Simulation summary

Within HSE06, CuSiAsO (R3m, rhombohedral) is found to have a theoretical band gap of 1.63 eV.
indium tin selenide (InSnSe3) (P-31m, trigonal) was studied in r2SCAN+rVV10, where its theoretical band gap equals 0.38 eV.
Within HSE06, CaZnSiTe4 (I-4) is found to have a theoretical band gap of 2.23 eV.
Sb4O7 (P-1) was studied in LDA, where its theoretical band gap equals 2.32 eV.